Simulation summary

formula, symmetry, case, method, principal ¹³C hyperfine coupling constant of smallest magnitude [MHz], ¹³C hyperfine principal value A2 (intermediate in magnitude) [MHz], ¹³C hyperfine principal value Azz (largest in magnitude) [MHz], core-polarization correction to the ¹³C Fermi-contact hyperfine coupling [MHz]
4H-silicon carbide, P6₃mc, "Si-site Y (Y_Si), 4H polytype, charge 0, spin 1/2, on the quasi-cubic site of Si, about Cs symmetry, nucleus: C with 4 Si at 1.86 to 1.89 Å, 2.91 Å from the atom with the most spin, mean of 2 alike", hybrid DFT (HSE06), 1.41, 1.61, 7.17, -1.56